According to PET-OMAD-S (machine-learned potential), LaSb2As3 (space group P-6m2) (+1.5% biaxial strain parallel to (10-10), zero out-of-plane strain) has an energy relative to the unstrained cell of 5.062 meV/atom and a mean in-plane stress, positive in tension of 2.052 GPa. According to PET-OMat-S (machine-learned potential), Hf6CoNi3Si6 (space group Cm) (+1.5% biaxial strain parallel to (001), zero out-of-plane strain) has an energy relative to the unstrained cell of 8.015 meV/atom and a mean in-plane stress, positive in tension of 5.385 GPa. According to PET-OMAD-S (machine-learned potential), Ga3V3N8 (space group P-6) (-1% biaxial strain in the (0001) plane) has an energy relative to the unstrained cell of 2.060 meV/atom and a mean in-plane stress, positive in tension of -2.571 GPa. According to PBEsol, SnGeSi2O8 (space group Pm) (-1% biaxial strain in the (001) plane) has an energy relative to the unstrained cell of 2.387 meV/atom and a mean in-plane stress, positive in tension of -3.807 GPa. According to LDA, ZrPCl (space group P3m1) (biaxially strained by -2.4% in the (0001) plane) has an energy relative to the unstrained cell of 11.02 meV/atom and a mean in-plane stress, positive in tension of -3.481 GPa. At the PBE level, zinc metasilicate (ZnSiO3) (space group C2/m) (biaxially strained by -1.6% in the (010) plane) shows an energy relative to the unstrained cell of 6.392 meV/atom and a mean in-plane stress, positive in tension of -6.384 GPa. At the LDA level, ordered Ga0.5In0.5Sb (space group P3m1) (biaxially strained by -2% in the (0001) plane) (remark: doubtful) shows an energy relative to the unstrained cell of 8.722 meV/atom. According to MEAM (force field), Mn2Fe3 (space group Fmmm) (-1.2% uniaxial strain along [010]) has an energy relative to the unstrained cell of 1.006 meV/atom and a uniaxial stress, positive in tension of -2.237 GPa. According to PET-OMAD-S+D3(BJ) (machine-learned potential), Ga2Al3P2As3 (space group Imm2) (biaxially strained by -2% in the (100) plane) has an energy relative to the unstrained cell of 8.042 meV/atom and a mean in-plane stress, positive in tension of -3.072 GPa. According to SevenNet-0 (machine-learned potential), WP2 (space group C2/m) (-0.5% biaxial strain in the (010) plane) has an energy relative to the unstrained cell of 0.576 meV/atom and a mean in-plane stress, positive in tension of -1.202 GPa. According to MACE-MPA-0 (machine-learned potential), MgZn3SSe3 (space group Pm) (+2% biaxial strain parallel to (001), zero out-of-plane strain) has an energy relative to the unstrained cell of 6.802 meV/atom and a mean in-plane stress, positive in tension of 2.193 GPa. At the PET-MAD-S 1.6 (machine-learned potential) level, WMoN (space group I4_1md) (uniaxially strained by -2% along [110]) shows an energy relative to the unstrained cell of 4.508 meV/atom and a uniaxial stress, positive in tension of -6.192 GPa. At the PBE level, ordered WGe0.2Si1.8 (space group Fmm2) (uniaxially strained by -2.4% along [010]) shows an energy relative to the unstrained cell of 11.71 meV/atom and a uniaxial stress, positive in tension of -11.37 GPa. At the r2SCAN level, LiBeP (space group P4/nmm) (biaxially strained by +1.5% in the (001) plane) shows an energy relative to the unstrained cell of 3.146 meV/atom and a mean in-plane stress, positive in tension of 2.656 GPa. At the MACE-MPA-0 (machine-learned potential) level, iron sesquioxide (Fe2O3) (space group R-3c) (-3% uniaxial deformation along [0001], cell otherwise fixed) shows an energy relative to the unstrained cell of 6.875 meV/atom and a uniaxial stress, positive in tension of -6.375 GPa. At the PBE level, a two-dimensional (2D) nanosheet of germanium monoselenide (GeSe) (strained +3% along both in-plane axes) shows an energy relative to the unstrained cell of 10.41 meV/atom and a mean in-plane stress, positive in tension of 1.174 N/m.